{"formula": "clean α-Al2O3(1-102)", "case": "Cl atom (bonded to Hf) of intact adsorbed HfCl4, coverage 0.82 per nm²", "xc": "r2SCAN+rVV10", "bond length Cl-Hf [Å]": 2.35, "height above the adsorbate-free surface's top heavy atom [Å]": 4.1}
{"formula": "GaN(10-10) fully covered with Ga-NH2 and N-H groups (one NH2 per top Ga, one H per top N)", "case": "Cl atom (bonded to Hf; one of 2 alike) of intact adsorbed HfCl4, coverage 1.01 per nm²", "xc": "r2SCAN+rVV10", "bond length Cl-Hf [Å]": 2.36, "height above the adsorbate-free surface's top heavy atom [Å]": 3.3}